- conversion of [VO(OH)₃] to [VO(O₂)(OH)(H₂O)₂] by uptake of one H₂O₂ molecule in water, ligand, in any protonation state: peroxide: ωB97M-V/SMD//B3LYP-D4 with 12 explicit outer waters (remark: not checked against measurements, and ωB97M-V/SMD's mean absolute error on binding constants is 1.8 log units) common logarithm of the reaction equilibrium constant at 25 °C 4.5, standard Gibbs free energy change for the reaction at 25 °C -25.6 kJ/mol
- ligand-exchange equilibrium [WOF₄(H₂O)] + HF ⇌ [WF₅(OH)] + H₂O in water: PBE0-D3(BJ)/SMD//B3LYP-D4 with no outer waters (remark: not checked against measurements, and ωB97M-V/SMD's mean absolute error on binding constants is 8.1 log units) common logarithm of the reaction equilibrium constant at 25 °C -8.7
- the aqueous equilibrium [MoOF5(OH)]²⁻ + HF ⇌ [MoOF6]²⁻ + H2O: DLPNO-CCSD(T)/CBS//B3LYP-D4 plus ωB97M-V/SMD solvation with no outer waters (remark: not checked against measurements, and ωB97M-V/SMD's mean absolute error on binding constants is 8.1 log units) common logarithm of the reaction equilibrium constant at 25 °C 5.6
- equilibrium in water between reactants [B(OH)₄]⁻ + HF and products [BF(OH)₃]⁻ + H₂O: r2SCAN-D4/SMD//B3LYP-D4 with no outer waters (remark: not checked against measurements, and ωB97M-V/SMD's mean absolute error on binding constants is 8.1 log units) common logarithm of the reaction equilibrium constant at 25 °C 10.6
- reaction of [TaO(OH)₃(H₂O)₂] with CH₃O₃S⁻ and H⁺ in water to give [Ta(CH₃O₃S)(OH)₄(H₂O)] and H₂O, ligand, in any protonation state: methanesulfonate: r2SCAN-D4/SMD//B3LYP-D4 with 12 explicit outer waters (remark: not checked against measurements, and ωB97M-V/SMD's mean absolute error on binding constants is 1.8 log units) common logarithm of the reaction equilibrium constant at 25 °C 2.9
- ligand-exchange equilibrium [Zr(OH)₄(H₂O)₂] + C₄H₆O₆ ⇌ [Zr(C₄H₃O₆)(OH)(H₂O)₄] + H₂O in water, ligand, in any protonation state: L-tartrate: r2SCAN-D4/SMD//B3LYP-D4 with 12 explicit outer waters (remark: not checked against measurements, and ωB97M-V/SMD's mean absolute error on binding constants is 1.8 log units) common logarithm of the reaction equilibrium constant at 25 °C 10.5
- reaction [MoO₄]²⁻ + C₂H₄O₂ ⇌ [MoO₃(C₂H₃O₂)(OH)]²⁻ in aqueous solution, ligand, in any protonation state: acetate: PBE0-D3(BJ)/SMD//B3LYP-D4 with no outer waters (remark: not checked against measurements, and ωB97M-V/SMD's mean absolute error on binding constants is 8.1 log units) common logarithm of the reaction equilibrium constant at 25 °C -3.3
- conversion of [TiOF(OH)₃]²⁻ and HF to [TiOF₂(OH)₂]²⁻ and H₂O in the aqueous phase: ωB97M-V/SMD//B3LYP-D4 with 12 explicit outer waters (remark: not checked against measurements, and ωB97M-V/SMD's mean absolute error on binding constants is 1.8 log units) common logarithm of the reaction equilibrium constant at 25 °C 8.9, standard Gibbs free energy change for the reaction at 25 °C -50.8 kJ/mol